Computed values

- monoclinic In2GaAsPSb (Cm, no. 8), under +2.25% shear between [100] and [010]: SOGGA frequency of the lowest Γ-point optical mode (negative values denote imaginary frequencies) 43.40 cm⁻¹
- In5Cu (P-3m1): DFT (PBEsol) DOS within ~0.2 eV of E_F 0.437 states/eV per atom, ħω_p (directional average) 9.522 eV, intraband plasma energy for polarisation parallel to the basal plane 9.521 eV, ħω_p,c 9.523 eV, ⟨ρλ⟩ (orientational average) 7.536 10⁻¹⁶ Ω m², ρ_0λ within the basal plane 7.573 10⁻¹⁶ Ω m²
- orthorhombic GeS2 (Fdd2, no. 43): DFT (PBEsol) frequency of the lowest Γ-point optical mode (negative values denote imaginary frequencies) 29.17 cm⁻¹
- tetragonal Ce2Mn2SiGe (P4mm, no. 99): HSE06 hybrid DFT calculated electronic band gap 0.00 eV
- orthorhombic Nb5Ni (Cmmm, no. 65), ε_biax = +2% in the (001) plane, all other strains zero: DFT (PBEsol) frequency of the lowest Γ-point optical mode (negative values denote imaginary frequencies) 90.71 cm⁻¹
- rhombohedral YSbO3 (R3m, no. 160), in the unit cell of InSbO3: HSE06+BSE binding energy of the first direct exciton 0.419 eV, optical gap (lowest bright exciton) 4.371 eV, index of refraction at 589 nm (excitons included) 2.188
- tetragonal CaRhCoP2 (I-4m2, no. 119), under +4.5% shear between [110] and [001]: MACE-MPA-0 (machine-learned potential) energy relative to the unstrained structure 5.542 meV/atom, shear stress τ 2.680 GPa
- tetragonal SrAgPO4 (I-4, no. 82), in the unit cell of CaAgPO4: HSE06 hybrid DFT calculated electronic band gap 4.00 eV
- wurtzite-derived Mg2SbN3: DFT-LDA volume per atom 13.1 Å^3/atom
- YTiS (P4/nmm): r2SCAN meta-GGA DOS within ~0.2 eV of E_F 0.426 states/eV per atom, electron spin polarization in an energy window around E_F -19.40 %, maximum atom-resolved spin moment 0.723 μ_B
- monoclinic La3Y3Bi3Te2Se (Cm, no. 8), pressurized to 4 GPa: HSE06 hybrid DFT volume per atom 29.8 Å^3/atom
- orthorhombic Sc2AlN3 (Immm, no. 71), +3.6% uniaxial deformation along [010], cell otherwise fixed: SevenNet-l3i5 (machine-learned potential) energy relative to the unstrained structure 12.38 meV/atom, uniaxial tensile stress (negative in compression) 9.785 GPa